Computed values

H interstitial defect near the Al$_2$SiO$_5$–GaN(0001) interface, 2.4 Å into the GaN from interface 2, the N face, (000-1), of GaN against Al2SiO5, bonded to 1 Ga + 1 N at charge +1, bonded to 2 Ga at charge -1
functional: HSE06
remark: one site in one model; one charge is only metastable; this method missed its lab check
+1/-1 CTL referenced to the VBM of amorphous Al$_2$SiO$_5$: 4.19 eV
CTL (+1/-1) depth below the a-Al$_2$SiO$_5$ CBM: 1.52 eV